Formula	Symmetry	Case	Method	Remark	Result
polar orthorhombic (Pca21) Hf0.5Zr0.5O2 with Sr on 3.12% of the cation sites and compensating vacancies on 1.56% of the O sites	-	clamped to the polar phase's (111) plane at +2% biaxial strain, in its own lowest orientation, one quasi-random Zr16Hf15SrO63 cell	HSE06 on r²SCAN+rVV10 geometries	not checked against measurements	energy relative to the polar Pca21 film 0.0 meV per formula unit
clean (0001) surface of β-Si3N4	-	surface Si atom (bonded to 3 N and H; 0.3 Å below the adsorbate-free surface's top heavy atom) beside intact adsorbed Si2H6, coverage 0.67 per nm²	r²SCAN+rVV10	the surface is metastable, as it has a lower form; at best metastable, as a reacted form is lower	shortest bond length Si-N 1.61 Å; longest bond length Si-N 1.78 Å; bond length Si-H 1.65 Å
TiSi2 (titanium disilicide)	Cmcm, No. 63	interstitial osmium atom	RPBE on r²SCAN geometries	not checked against measurements	solution energy (against bulk Os) 1.41 eV
gas-phase dissociative ionization e⁻ + TeMe(OSiMe3) → Te(OSiMe3)⁺ + CH3 + 2 e⁻	-	-	CCSD(T)//ωB97X-D3(BJ)	not checked against measurements	thermochemical threshold energy at 0 K 10.14 eV